Computed values

We ran LAK on r²SCAN geometries on a Ga atom (bonded to 4 O; 3.74 Å from the defect) at an O vacancy (charge 0; the missing O was bonded to 1 In, 2 Ga and 1 Zn; nearest metals Zn at 1.5 Å, Ga at 1.7 Å, Ga at 2.3 Å, In at 2.4 Å and Ga at 3.7 Å) in amorphous InGaZnO4 of low density (5.53 g/cm³) (remark: such values missed their lab check; a learned potential made the glass) and found that its nuclear quadrupole coupling constant C_Q of ⁷¹Ga is 21.1 MHz.